| Crystal | Space group | Case | Functional | Remark | Workfunction [eV] |
|---|---|---|---|---|---|
| VFeSb | P63/mmc | (10-10) facet, 11.3-Å-thick slab | DFT-PBEsol | doubtful | 4.5 |
| RuNi2Al3 | P4/mmm | (101) surface, 5.6 Å film | DFT-PBEsol | - | 4.5 |
| Nb4GaGe | P4/mcc | (101) surface, 8.0 Å film | optB88-vdW | - | 4.2 |
| LuPtP | P-6m2 | (11-20) facet, 6.1-Å-thick slab | DFT-PBEsol | - | 4.3 |